Q: What does mBJ give for CaY2Ta2O9 (I4/mmm, no. 139) (at 4 gigapascals)?
A: The me* is 0.54 m_0.

Task: estimate the GGA-PBE result for TaVMoSi6 (P2, no. 3) ((001) biaxial strain, ε = +2.4%).
Answer: volume per atom 14.3 Å^3/atom

Task: estimate the AM05 result for ordered Ta0.25Nb0.75As0.25P0.75 (Pmm2, no. 25) (remark: doubtful).
Answer: D(E) averaged from about 0.2 eV below to about 0.2 eV above EF 0.115 states/eV per atom

Task: estimate the vdW-DF-cx result for Pb4Sb2S5Te2 (R-3m, no. 166) (-2.4% strain along [1-100], no Poisson relaxation) (remark: doubtful: the gap is so narrow that the bands may be inverted).
Answer: me* 0.09 m_0

Task: estimate the r²SCAN result for CdIn4As4S (R3m, no. 160) ((10-10) biaxial strain, ε = +0.5%).
Answer: volume per atom 28.1 Å^3/atom

Task: estimate the GGA-PBE result for a two-dimensional structure of AsSbSeTe2 (biaxial in-plane strain ε = +3%).
Answer: CBM depth below vacuum 4.74 eV

Q: What does GGA-PBEsol give for Ta2InSnS4 (P-6m2, no. 187) (+0.75% [0001] uniaxial strain)?
A: The cell parameter a is 3.283 Å, the c is 35.18 Å, the D_calc is 7.320 g/cc, the average distance from each atom to its closest neighbor is 2.548 Å, the minimum distance from Sn to its nearest neighbors is 2.796 Å and the maximum distance from Sn to its first-shell neighbors is 2.825 Å.

Q: What does GW (G₀W₀@PBE) give for ordered Sc0.25Ga0.25Al0.5N (Pm, no. 6)?
A: The calculated minimum direct band gap is 4.351 eV.